- gaseous Pt(MeCp)Me3⁺, doublet, cation of: trimethyl(methylcyclopentadienyl)platinum: ωB97X-D3(BJ) Hirshfeld ρ$_{s}$ per Me ligand 0.06